compound & functional & remark & binding energy of the free neutral atom to the sheet (positive if bound) [eV] \\
\hline
Cr_i (intralayer) in free-standing monolayer 2H-WS2 & HSE06 hybrid DFT & the same atoms are lower as another defect; not checked against measurements & -2.55 \\
copper ad-atom on a free-standing single sheet of hexagonal BN & HSE06 hybrid DFT & not checked against measurements & 0.04 \\
one Ge adatom on unsupported puckered single-layer GeSe & rev-vdW-DF2 & the same atoms are lower as another defect; not checked against measurements & 2.22 \\
interstitial W inside the layer in free-standing monolayer 2H-WSe2 & HSE06 hybrid DFT & the same atoms are lower as another defect; not checked against measurements & 1.97 \\
an adatom of N on free-standing monolayer 1T-SnS2 & rev-vdW-DF2 & the same atoms are lower as another defect; not checked against measurements & 2.67 \\
in-layer Se interstitial defect in free-standing ML 1T-PtSe2 & HSE06 hybrid DFT & depends on the cell's size; the same atoms are lower as another defect; not checked against measurements & -0.74 \\
B_i (intralayer) in free-standing monolayer 2H-MoSe2 & r²SCAN+rVV10 & not checked against measurements & 3.51 \\
Hf adsorbed on free-standing single-layer 2H-MoS2 & r²SCAN+rVV10 & the same atoms are lower as another defect; not checked against measurements & 3.06 \\
Se adatom on free-standing monolayer GaSe & HSE06 hybrid DFT & the same atoms are lower as another defect; not checked against measurements & 0.85 \\
O adatom on free-standing monolayer InSe & r²SCAN+rVV10 & the same atoms are lower as another defect; not checked against measurements & 2.85 \\
an adatom of Ag on free-standing monolayer phosphorene & r²SCAN+rVV10 & not checked against measurements & 1.50 \\
interstitial C inside the layer in free-standing monolayer 2H-MoTe2 & HSE06 hybrid DFT & not checked against measurements & 4.92 \\
extra N atom on the S side of free-standing Janus monolayer MoSSe in the 2H phase & rev-vdW-DF2 & the same atoms are lower as another defect; not checked against measurements & 1.69 \\
In adsorbed on free-standing monolayer 1T-HfS2 & r²SCAN+rVV10 & depends on the cell's size; not checked against measurements & 2.27 \\
an adatom of Ti on free-standing monolayer 2H-WTe2 & r²SCAN+rVV10 & the same atoms are lower as another defect; not checked against measurements & 2.61 \\